DFT results

Compound; Space group; Method; Total magnetic moment per atom [μB per atom]
Na2Zn2S3; P21/c; r2SCAN+rVV10; 0.00
tetragonal Al₂SnSe; I4̄2d; r²SCAN; 0.00